{"compound": "ScAgTe2", "space_group": "P-3m1", "method": "DFT-PBEsol", "B_0 [GPa]": 63}
{"compound": "Nb2IrSi2", "space_group": "P4/mbm, #127", "method": "PET-OMat-S (machine-learned potential)", "B_0 [GPa]": 198}
{"compound": "CaZn2GaAl", "space_group": "I-4m2, #119", "method": "DFT-PBEsol", "B_0 [GPa]": 66}
{"compound": "YNbN2O", "space_group": "Pmc21, #26", "method": "MACE-MPA-0 (machine-learned potential)", "B_0 [GPa]": 118}